At the HSE level, B2 Mo0.5W0.5 shows a theoretical band gap of 0.00 eV. At the PET-OMat-S (machine-learned potential) level, trigonal InWO4 (space group P-3m1) shows a cell volume per atom of 19.4 Å³ per atom. At the HSE level, a N dopant on an O site (NO) in rhombohedral gadolinium nickelate (GdNiO3) (space group R-3c) (with 8.33% nitrogen) shows a near-E_F spin polarization of 99.99 %, a net magnetic moment of the simulation cell (spin only) of 31 Bohr magnetons and a maximum spin magnetic moment on a single atom of 6.940 Bohr magnetons. At the r2SCAN+rVV10 level, a (110)-oriented surface of tetragonal Al3Ni3PtCo (space group P4mm) (slab thickness = 6.0 Å) shows a WF of 5.02 eV. According to r²SCAN, a Pt dopant on a Ni site (PtNi) in tetragonal ZrNiGeAs (space group P4/nmm) (site fraction 1/8) has a cell parameter a of 3.729 Å, a c-axis lattice parameter of 9.373 Å, a mean distance between the dopant and its 8 nearest neighbours of 2.588 Å and a change in average atomic volume of 1.191 %. At the r2SCAN+rVV10 level, a Ru dopant on a Rh site (Ru_Rh) in cubic RhV7 (space group Im-3m) (site fraction 1/4) shows a ΔE_sub of 0.04 eV. At the r²SCAN level, Y2Mg3Ge2 (space group P-1) shows a density of states within about 0.4 eV of the Fermi energy of 0.465 states/eV per atom. At the MACE-MPA-0 (machine-learned potential) level, monoclinic NiPd2F8 (space group C2/m) (remark: not the ground state) shows a bulk modulus B_0 of 64 GPa. According to r²SCAN, orthorhombic Zn2Au2Ti (space group Cmcm) has a cell parameter a of 4.222 Å, a unit-cell parameter b of 17.39 Å, a c-axis lattice parameter of 4.317 Å, a crystal density of 12.00 g cm⁻³, a mean NN distance of 2.689 Å and a min. internuclear distance of 2.678 Å. According to GGA-PBEsol, the (100) surface of HfTaC2 (space group P4/nmm) (9.6 Å film) has a density of states within about 0.2 eV of the Fermi energy of 0.362 states/eV per atom. According to HSE, orthorhombic AlGa5Co6 (space group Cmmm) has a theoretical band gap of 0.00 eV. At the r²SCAN level, a neutral H interstitial (H_i) in tetragonal K2GeCl6 (space group I4/m) (pure-element reservoirs, 36-atom supercell) shows a defect formation enthalpy ΔH_f of 0.88 eV.